formula	space group	system	functional	remark	result
Bi2Te2Se	-	two-dimensional crystal	PET-MAD-S 1.6 (machine-learned potential)	-	lowest zone-centre optic mode frequency (negative when imaginary) 32.94 cm⁻¹
LiYTe2	R3m	-	PET-OMat-S (machine-learned potential)	-	elastic modulus C44 2.43 GPa; ν (Hill average) 0.398; polycrystalline longitudinal sound velocity 2.515 km s⁻¹; transverse elastic wave velocity in the polycrystal 1.034 km s⁻¹; elastic-constant Debye temperature TD 104.0 K
Cr3CoS4Br4	-	two-dimensional crystal, uniaxially strained by -1.2% along a shortest lattice vector	PET-OMat-S (machine-learned potential)	-	strain energy 1.186 meV atom⁻¹; uniaxial stress (tension positive) -1.192 N/m
211 MAX phase Zr2AlC	-	under uniaxial strain of +0.5% in the [0001] direction	r2SCAN	-	average DOS within approximately ±0.2 eV of the Fermi level 0.314 states/eV per atom; strain energy 0.278 meV atom⁻¹; uniaxial stress σ (positive in tension) 1.067 GPa
Ca2NI	R-3m	under uniaxial strain of -2% in the [11-20] direction	PBEsol+D3(BJ)	-	V/N 21.0 Å^3/atom
FeCoNi2	F-43m	at a pressure of 9 GPa	EAM (force field)	-	V/N 10.7 Å^3/atom
Sn4S5Se3	Cm	Cm-ordered, unlike-pair fraction 46%	PBE+D3(BJ)	-	mass density 5.084 g/cm^3; mean nearest-neighbour distance 2.619 angstrom; cell parameter a 24.45 angstrom; b-axis lattice constant 3.734 angstrom; unit-cell edge length c 6.456 angstrom; lattice angle β of the conventional cell 104.9 degrees
NbCoAl	Amm2	-	r2SCAN	-	calculated VBM–CBM gap 0.00 eV
Ge2ZrSnO6	Fm-3m	-	LDA	-	formation energy from the elements -1.87 eV atom⁻¹
Pd3Pt3GeSi2	P-6	-	RPBE	doubtful: it includes the strain energy of another functional's geometry	formation energy from the elements -0.58 eV atom⁻¹
Zr4CoIr3Sb4	P-43m	at the lattice parameters of Ti4CoIr3Sb4	PBEsol	-	static dielectric constant 21.2
SrCu2P2O6	I4/mcm	-	PBE	-	V/N 15.0 Å^3/atom
LaNdO3	P3m1	-	LDA	-	formation energy from the elements -3.69 eV atom⁻¹
In2AlN3	Cmc21	-2.4% biaxial strain in the (100) plane	PW91	-	hole conductivity effective mass (directional harmonic mean) 0.416 m0; strain energy 13.80 meV atom⁻¹; ⟨σ∥⟩ (tension positive) -6.331 GPa
GaAlNSb	R3m	-	rev-vdW-DF2	-	V/N 18.6 Å^3/atom
Mg3GdP2As	P63/mmc	-	PBE+U	-	cell parameter a 4.252 angstrom; unit-cell edge length c 20.93 angstrom
YFeO3	Pm-3m	-	PET-OMat-S (machine-learned potential)	-	shear modulus (VRH average) 82.83 GPa; aggregate Young's modulus Y (VRH) 192.3 GPa; elastic modulus C11 226.9 GPa; elastic modulus C12 28.26 GPa; elastic modulus C44 73.35 GPa; ν (Hill average) 0.161
Cu2ScAlO4	C2/m	on the lattice of Cu2InAlO4	LDA	-	calculated minimum direct band gap 1.920 eV
Ga3AlP4	Cm	+2% biaxial strain in the (010) plane	PBEsol	doubtful	electron band mass 0.34 m0
Pd2InAs	Pmn21	-	PET-OMAD-S (machine-learned potential)	-	incompressibility 123 GPa
CdZn3O4	Amm2	at the lattice parameters of MgZn3O4	PBE	-	hole conductivity effective mass (directional harmonic mean) 0.268 m0
Zr2Se3S	Cm	+1% biaxial strain in the (100) plane, other dimensions held	GFN1-xTB (tight binding)	doubtful: it relaxed to a cell whose proportions differ from the given one's by over 8%	strain energy 1.712 meV atom⁻¹; ⟨σ∥⟩ (tension positive) 1.133 GPa
CuAlCl2Br2	Cm	under uniaxial strain of -2% in the [010] direction	LDA	-	V/N 21.8 Å^3/atom
MgScAlO4	R3m	ε_biax = +1.5% in the (0001) plane	PBE0	-	calculated minimum direct band gap 6.489 eV
BiBr3	P6322	-4.5% biaxial strain in the (0001) plane	r2SCAN+D3(BJ)	-	strain perpendicular to the (0001) plane 5.255 %
GeBiSb3Te7	P3m1	+1% biaxial strain in the (0001) plane	LDA	doubtful: the gap is so narrow that the bands may be crossed or inverted	calculated minimum direct band gap 0.119 eV
Cd2AsBr	P3m1	-	PET-OMAD-S+D3(BJ) (machine-learned potential)	doubtful: the cell is unstable against strain in DFT	elastic modulus C44 2.61 GPa; ν (Hill average) 0.400; polycrystalline longitudinal sound velocity 2.854 km s⁻¹; transverse elastic wave velocity in the polycrystal 1.168 km s⁻¹; elastic-constant Debye temperature TD 127.9 K
Re2V2S7Se	Pm	-	revPBE	-	calculated VBM–CBM gap 0.00 eV
La4Rh3	I-43d	ε_biax = +1.5% in the (110) plane	PBE	-	average DOS within approximately ±0.4 eV of the Fermi level 0.589 states/eV per atom; strain energy 2.574 meV atom⁻¹; ⟨σ∥⟩ (tension positive) 1.098 GPa
Pb2In2O5	Ima2	-	SevenNet-l3i5 (machine-learned potential)	-	incompressibility 66 GPa
W2TiIrO8	Cmm2	-	revTPSS	doubtful: it includes the strain energy of another functional's geometry	formation energy from the elements -1.79 eV atom⁻¹
Hg4SSeTe2	P3m1	on the lattice of Cd4SSeTe2	B3LYP	doubtful: the k-mesh, or the interpolation on it, may be too coarse	calculated VBM–CBM gap 0.41 eV